Mo adatom on Si-terminated A15 Mo3Si(210), ideal cut, lowest-energy termination
functional: GGA-PBEsol
remark: not checked against measurements; this ideal face wouldn't be stable in equilibrium
effective formation energy (against the bulk, stoichiometric crystal at 300 °C): 0.51 eV

Xe + Ir system (two neutral atoms in free space), lowest electronic state found, relative to the separate atoms
functional: scalar-relativistic MP2
remark: not checked against measurements; lacks spin-orbit coupling, which matters here
interaction energy (1.2 Å apart): 140.1 eV
interaction energy (1.3 Å apart): 90.63 eV
interaction energy (1.4 Å apart): 58.29 eV
interaction energy (1.5 Å apart): 37.42 eV
interaction energy (1.6 Å apart): 23.87 eV
interaction energy (1.8 Å apart): 9.370 eV

NiSi2 (nickel disilicide) [Fm-3m, no. 225], Ni randomly substituted for Si, 2.9 per 100 lattice sites, or 4% of the Si sites, atoms at rest, averaged over directions
functional: LDA + Kubo-Greenwood on PBEsol geometries
remark: not checked against measurements
residual resistivity: 34.1 μΩ cm
residual resistivity per defect concentration: 12 μΩ cm per % of sites

amorphous HfO2 surface bearing 6.7 OH groups per nm², reaction O-H* + Hf(MeCp)2Me(OMe) → O-Hf(MeCp)2(OMe)* + CH4 (Hf(MeCp)2Me(OMe) = methoxo(methyl)bis(methylcyclopentadienyl)hafnium) at a full inhibitor layer of aniline (bound by aniline + OH* → C6H6N* + H2O; 4.2 per nm²), less one molecule per cell,, 1.19 nm² cell
functional: rev-vdW-DF2//r²SCAN+rVV10
remark: not checked against measurements; a surface atom is drawn up, over an unknown barrier; one patch of a glass that a learned potential made
reaction energy (from the separated reactants to the adsorbed products): -0.44 eV
reaction energy (from the separated reactants to the separated products): -0.59 eV

the gas-phase reaction NbMeCl4 → NbCl4 + Me
functional: PBE0-D3(BJ)
remark: not checked against measurements
bond dissociation enthalpy at 298 K: 159.9 kJ/mol
reaction entropy at 298 K and 1 bar: 157 J/(mol K)

gas-phase dissociative electron attachment e⁻ + TiEtCl3 → TiEtCl2 + Cl⁻
functional: PBE0-D3(BJ)//ωB97X-D3(BJ)
remark: not checked against measurements
thermochemical threshold energy at 0 K: 0.66 eV

rhombohedral (R3m) InGaZnO4 in which 6.25% of the Zn is replaced by Hf ([Hf] = 7.7×10²⁰ cm⁻³), crystal with Ga and Zn in separate layers, periodic array of neutral dopants, at the undoped r2SCAN lattice
functional: r²SCAN
remark: not checked against measurements
mean linear lattice strain if the cell were freed: 0.383 %
lattice strain along c if the cell were freed: 0.558 %
lattice strain perpendicular to c if the cell were freed: 0.295 %
linear lattice strain per dopant density: 4.99 Å³
theoretical change in the band gap from the dopants' lattice strain alone: -0.049 eV

He + Y system (two neutral atoms in free space), lowest electronic state found, relative to the separate atoms
functional: scalar-relativistic MP2
remark: not checked against measurements
interaction energy (1.3 Å apart): 7.390 eV
interaction energy (1.4 Å apart): 4.988 eV
interaction energy (1.5 Å apart): 3.371 eV
interaction energy (1.6 Å apart): 2.294 eV
interaction energy (1.8 Å apart): 1.163 eV
interaction energy (2 Å apart): 0.709 eV

Pbcn TiO2 (100) slab model (α-PbO2 prototype, 2 cation layers, no substrate), indexed on a 4.5 × 5.5 × 4.9 Å cell, bare
functional: r²SCAN+rVV10
remark: not checked against measurements; the film left that phase as it relaxed, and what it became depends on the search; these methods wrongly put other TiO2 phases below rutile
energy relative to the bulk rutile (P42/mnm) phase: 1307.5 meV per cation

InGaZnO4 in the amorphous phase, In atom (bonded to 6 O; to 5 O without the defect; 3.97 Å from the defect) at interstitial H (charge +1; as a hydroxyl; nearest metals In at 2.3 Å, Ga at 2.4 Å, In at 2.5 Å, Ga at 2.6 Å and Ga at 2.9 Å)
functional: r²SCAN
remark: such values missed their lab check, which had only other elements; a learned potential made the glass; the sign means little, as η is near 1
quadrupole coupling C_Q of ¹¹⁵In: 257 MHz
field-gradient asymmetry η: 0.99

Cu + Rb system (two neutral atoms in free space), lowest electronic state found
functional: scalar-relativistic r²SCAN
energy of the next electron configuration found above the lowest (0.45 Å apart): 0.06 eV
energy of the next electron configuration found above the lowest (0.5 Å apart): 0.70 eV
energy of the next electron configuration found above the lowest (0.6 Å apart): 0.05 eV
energy of the next electron configuration found above the lowest (0.7 Å apart): 0.91 eV

amorphous indium gallium zinc oxide with an atomic ratio of In:Ga:Zn = 3:1:2, In atom (bonded to 6 O at 2.08 to 2.32 Å), defect-free, quenched sample 4
functional: r²SCAN
remark: such values missed their lab check, which had only other elements; a learned potential made the glass
quadrupole coupling C_Q of ¹¹⁵In: -150 MHz
field-gradient asymmetry η: 0.71